Calculations on a Zn atom (neighbours O at 1.90, 1.98, 1.99 and 2.20 Å; nearest metal Zn at 3.06 Å; 2.6 Å from the defect) at interstitial H (charge +1; as a hydroxyl; nearest metals Zn at 2.6 Å, In at 2.6 Å, In at 2.7 Å, Zn at 2.9 Å and Zn at 3.1 Å) in amorphous InGaZnO4 of low density (5.24 g/cm³) with r2SCAN (remark: not checked against measurements; a learned potential made the glass; without the cell's charged background, about 0.2 eV higher per unit of positive charge; with the core hole its sign may differ) yield an initial-state Zn 1s binding energy relative to the average for zinc in the defect-free film of 0.24 eV and an initial-state Zn 1s core-level binding energy shift relative to the same atom in the defect-free structure of 0.54 eV.